Computed values

Formula & Space group & System & Theory & Remark & Result \\
\hline
interstitial O near the interface of amorphous HfO2 on amorphous SiO2 & - & 6.0 Å into the amorphous HfO2 from interface 1, bonded to 2 O at charge +2, bonded to 3 Hf at charge -2 & HISS & one site in one model; the same calculation in HSE06 missed its lab check & effective correlation energy U_eff at charge state +1 0.11 eV \\
acid dissociation [Sn(C$_{2}$H$_{4}$NO$_{2}$)(OH)$_{3}$(H$_{2}$O)] ⇌ [Sn(C$_{2}$H$_{4}$NO$_{2}$)(OH)$_{4}$]⁻ + H⁺ in water & - & ligand, in any protonation state: glycinate & ωB97M-V/SMD//B3LYP-D4 with no outer waters and a literature proton hydration energy & this method missed its lab check; the method's mean absolute error on like measurements is 4.1 log units & acid dissociation constant (pKa) at 25 °C 3.5; standard Gibbs free energy of reaction at 25 °C 20.0 kJ mol⁻¹ \\
Ru(0001), with a quarter layer of O in hcp hollows (2×2) & - & C atom (in C2H5Zn; bonded to 2 H, C and Zn) of reacted ZnEt2 (split into C2H5Zn (on Ru) and C2H5 (on Ru)), coverage 0.57 per nm² & r2SCAN on r2SCAN+rVV10 geometries & other products may be lower & C Bader charge (ground state) -0.29 e; net Bader charge of the core-ionized carbon atom, core-hole charge included -1.11 e; adsorbate's uptake of Bader electrons in response to core ionisation (overstates the charge transfer) 0.58 \\
AlI3 adsorbed on Al/Sc-terminated Al3Sc(111) precovered with 2.5 (MeCp) per nm² & - & in-plane cell area 2.03 nm² & r2SCAN+rVV10//rev-vdW-DF2 & the same calculation in rev-vdW-DF2 missed its lab check on clean surfaces; the surface itself rearranges; it may split as it lands; may include a further rebuilding of the surface & binding energy to the surface (negative if bound) -1.68 eV \\
O vacancy with added NH near the interface of nitrided SiO2 on the polar faces of 4H-SiC & - & d = 0.9 Å into nitrided a-SiO$_{2}$, interface 1 (4H-SiC Si face, (0001)) & DFT-r2SCAN & one site in one model; the passivant doesn't stay bonded at the defect; includes a wider rearrangement of the stack; not checked against measurements & dissociation energy into the defect plus a free NH radical (positive if bound), charge 0 conserved 6.62 eV; binding energy (positive if bound) relative to a free NH radical (Fermi level at mid-gap of 4H-SiC) 6.62 eV; binding energy (positive if bound) relative to a free NH radical (Fermi level at the CBM of 4H-SiC) 6.62 eV \\
In-Ga-Zn oxide (amorphous, 3:2:1 metal atomic ratio) & - & O atom (bonded to 2 In and 2 Ga; to 2 In and 1 Ga without the defect; 3.30 Å from the defect) at an O vacancy holding one H (charge -1; as H on metal; the missing O was bonded to 2 In and 1 Ga; nearest metals In at 1.9 Å, In at 2.1 Å, Ga at 2.4 Å, Ga at 3.3 Å and Ga at 3.4 Å) & DFT-r2SCAN & not checked against measurements; a learned potential made the glass; it may ionize in a larger cell; metals trap two of the electrons, and in HSE06 such forms are almost never as stable as charge +1; without the cell's charged background, about 0.2 eV higher per unit of positive charge; with the core hole its sign may differ & initial-state oxygen 1s core-electron binding energy minus its mean value in the film without defects -0.12 eV; defect-induced initial-state shift in the O 1s binding energy of the same atom 0.03 eV \\
rhombohedral LaAlO$_{3}$ & R$\bar{3}$c & H–Mg complex (H$_\text{i}$–Mg$_\text{Al}$), charge 0, C1 symmetry, local vibrational mode: the 3rd highest of 4, a bend or wag of H across its bond to O & RPBE at r2SCAN's lattice & may depend on the cell's size and k-points & harmonic vibrational wavenumber 1130 cm-1 \\
α-Al$_{2}$O$_{3}$ & - & Rh on the Al site (RhAl), charge +2, spin 1, about C1 symmetry, nucleus: O with 3 Al at 1.88 to 2.03 Å and 1 Rh at 1.94 Å, 1.94 Å from the atom with the most spin & DD-PBE0 on HSE06 geometries & - & ¹⁷O isotropic hyperfine coupling constant -4.37 MHz; ¹⁷O anisotropic hfi parameter (A∥ − a)/2 -7.10 MHz; integrated spin magnetization in the atom's Voronoi volume 0.065 electrons \\